First-principles data

Crystal  System  Theory  Remark  Initial-state Bader charge of Ga (no core hole) [e]  Q_Bader of Ga (final state, incl. core-hole charge) [e]
beta-Ga2O3 (010) (clean surface)  surface Ga atom (bonded to 3 O, and to C of the adsorbate; 0.1 Å above the adsorbate-free surface's top heavy atom) beside intact adsorbed acetylacetone (enol), at a coverage of 0.73/nm²  r²SCAN on r²SCAN+rVV10 geometries  the surface is metastable, as it has a lower form; at best metastable, as a reacted form is lower; a bond of the surface opens  1.73  2.04